First-principles data

(110)-oriented Ni4CoLa surface (#65) | r2SCAN | surface energy: 1.7 J/m²
(100)-oriented InAgTe2 surface (#122) | r2SCAN+rVV10 (remark: perhaps lowered by a distortion) | surface energy: 0.5 J/m²
(10-10)-oriented PtK2C2 surface (#164) | r2SCAN | surface energy: 0.3 J/m²
(201)-oriented Sn4PdCo surface (#123) | r2SCAN | surface energy: 0.8 J/m²
(0001)-oriented Tl6IO12 surface (#148) | r2SCAN | surface energy: 0.5 J/m²
(010)-oriented Y2CaGe4O12 surface (#67) | r2SCAN+rVV10 (remark: may be polar) | surface energy: 1.6 J/m²
(110)-oriented Ti3O3N2 surface (#63) | r2SCAN | surface energy: 0.9 J/m²
(20-1)-oriented Ga4Mg7Sr3 surface (#12) | r2SCAN | surface energy: 0.8 J/m²
(101)-oriented Rh4Tm5Ge10 surface (#127) | r2SCAN | surface energy: 1.5 J/m²
(101)-oriented MoWB surface (#69) | PBEsol | surface energy: 3.6 J/m²
(310)-oriented TiHfBa2O6 surface (#99) | r2SCAN | surface energy: 1.4 J/m²
(001)-oriented Zr2BiO2 surface (#139) | r2SCAN | surface energy: 0.9 J/m²
TmMn6Al6 (Imm2), (121) surface | r2SCAN | surface energy: 1.8 J/m²
(0001)-oriented Cu3Tb7Te12 surface (#1) | r2SCAN | surface energy: 0.2 J/m²
ZnAl (R-3m), (10-14) surface | r2SCAN+D4 | surface energy: 0.9 J/m²
(101)-oriented In4Sb3Se surface (#121) | r2SCAN+rVV10 | surface energy: 0.4 J/m²
(01-12)-oriented Al3Fe8 surface (#166) | r2SCAN | surface energy: 2.3 J/m²
GeAs2S6 (R3), (11-20) surface | r2SCAN+rVV10 (remark: perhaps lowered by a distortion) | surface energy: 0.2 J/m²
(0001)-oriented SnGd2I2 surface (#166) | r2SCAN+rVV10 | surface energy: 0.1 J/m²
(100)-oriented Hg4Se3S surface (#115) | r2SCAN+rVV10 | surface energy: 0.3 J/m²
(12-32)-oriented SrSb3O6 surface (#148) | PBEsol (remark: perhaps lowered by a distortion) | surface energy: 0.1 J/m²
(001)-oriented Pd15ZrMg4 surface (#123) | r2SCAN | surface energy: 1.5 J/m²
BeZnGe2As4 (I-4), (103) surface | r2SCAN (remark: may be polar) | surface energy: 0.9 J/m²
(001)-oriented Zr4HfN surface (#15) | r2SCAN | surface energy: 2.1 J/m²